DFT results

compound & symmetry & theory & result \\
\hline
BaCu$_{2}$Te$_{2}$ & Fddd, No. 70 & r2SCAN+rVV10 & density 6.43 g/cm³ \\
Y$_{6}$C$_{3}$Te & P2$_{1}$/m, No. 11 & r2SCAN & elastic constant (C44) 39.5 GPa; elastic constant (C55) 38.4 GPa; elastic constant (C66) 37.8 GPa; elastic constant (C15) 0.3 GPa; elastic constant (C25) 0.2 GPa; elastic constant (C35) -2.6 GPa \\
C$_{16}$H$_{19}$CrS$_{2}$ & P$\bar{1}$, No. 2 & r2SCAN+rVV10 & electrons per atom (filled shells, Cr 3d) 4.7; band centre from the valence band top (filled shells, Cr 3d) -1.74 eV; electrons per atom (filled shells, C 2p) 3.2; electrons per atom (filled shells, H 1s) 0.7; band centre from the valence band top (filled shells, H 1s) -5.82 eV; electrons per atom (filled shells, S 3p) 4.4 \\
C$_{26}$H$_{36}$MnN$_{2}$O$_{14}$ & P$\bar{1}$, No. 2 & r2SCAN+rVV10 & electron mass (along a) 6.7 m_e \\
InPS$_{4}$ & I$\bar{4}$, No. 82 & r2SCAN & electron density of states mass 0.63 m_e; effective density of conduction states at 300 K 1.3e+19 per cm³; distance to the next conduction band 0.34 eV; hole mass 1.1 m_e; hole density of states mass 1.7 m_e; effective density of valence states at 300 K 5.3e+19 per cm³ \\
V$_{2}$RhIr$_{3}$ & Cmmm, No. 65 & r2SCAN & elastic constant (C44) 133 GPa; elastic constant (C55) 213 GPa; elastic constant (C66) 236 GPa \\
ZrCoRhSn & F$\bar{4}$3m, No. 216 & r2SCAN & nearest neighbours (Co–Sn) 2.78 Å; nearest neighbours (Zr–Co) 2.78 Å; nearest neighbours (Zr–Rh) 2.78 Å \\
La3Au4Zn2 & Amm2 & r2SCAN & energy of formation -0.76 eV/atom \\
SrGeN2 & C2/c & r2SCAN & hole mass (along b) 2.4 m_e; hole mass (at 2° from a) 2.5 m_e; hole mass (at 2° from the normal to the ab plane) 10 m_e \\
NiIn$_{2}$PuO$_{8}$ & C2/m, No. 12 & r2SCAN+U & electron density of states mass 2.3 m_e; effective density of conduction states at 300 K 9e+19 per cm³; distance to the next conduction band of its spin 0.42 eV; hole mass 4.1 m_e; hole density of states mass 5.8 m_e; effective density of valence states at 300 K 3.5e+20 per cm³ \\
La2TcPt3Si4 & P-4m2 & r2SCAN & nearest neighbours (Pt–Si) 2.45 Å; nearest neighbours (Tc–Si) 2.46 Å; nearest neighbours (La–Si) 3.23 Å \\
Ba$_{6}$N$_{3}$Br$_{2}$Cl & P$\bar{3}$m1, No. 164 & HSE06 & computed band gap 1.91 eV \\